Calculated properties

YGaPSb in No. 25 by PET-OMAD-S (machine-learned potential) -> formation enthalpy -0.40 eV/atom
ordered Ta0.5Nb0.5N in No. 150 by r²SCAN (remark: doubtful: it includes the strain energy of another functional's geometry) -> formation enthalpy -1.38 eV/atom
TiNbN2 in No. 12 by r²SCAN (remark: doubtful: it includes the strain energy of another functional's geometry) -> formation enthalpy -1.48 eV/atom
PtPdNi2Si4 in No. 6 by rSCAN (remark: doubtful: it includes the strain energy of another functional's geometry) -> formation enthalpy -0.52 eV/atom
TiCrAlC in No. 187, P3m1 chemical order, 0% hetero-pairs by GGA-PBEsol -> formation enthalpy -0.48 eV/atom
K2ClBr in P4mm by rSCAN (remark: doubtful: it includes the strain energy of another functional's geometry) -> formation enthalpy -2.07 eV/atom
Al4HfZrC5 in No. 160 by BLYP (remark: doubtful: it includes the strain energy of another functional's geometry) -> formation enthalpy -0.61 eV/atom
Mg2AgSn2 in I41/amd by revTPSS (remark: doubtful: it includes the strain energy of another functional's geometry) -> formation enthalpy -0.11 eV/atom
ordered Cd0.5Hg0.5Se0.25Te0.75 in No. 6 by SevenNet-0 (machine-learned potential) -> formation enthalpy -0.34 eV/atom
tungsten ditelluride, 2D form by r²SCAN (remark: doubtful: it includes the strain energy of another functional's geometry) -> formation enthalpy -0.09 eV/atom
FeCo3PtNi3 in P-4m2 by GGA-PBEsol -> formation enthalpy -0.04 eV/atom
NaHgBr2 in No. 166 by PET-OMat-S (machine-learned potential) -> formation enthalpy -0.90 eV/atom